Simulation summary

Ir(CH2CHCH2)3/Ir(100)
functional: rev-vdW-DF2
ΔZPE_ads: -0.06 eV
Bader net charge Q_ads: 0.23 e
adsorption-induced work function shift Δφ for a surface area of 1.86 nm² per adsorbate: -1.53 eV
highest unscaled harmonic adsorbate frequency ω_max: 3117 cm⁻¹

AlH3 adsorbed on Al/Cu-terminated θ-CuAl2(101)
functional: rev-vdW-DF2
ΔZPE_ads: 0.08 eV
Bader net charge Q_ads: -0.39 e
adsorption-induced work function shift Δφ for a surface area of 1.41 nm² per adsorbate: 0.10 eV
highest unscaled harmonic adsorbate frequency ω_max: 1859 cm⁻¹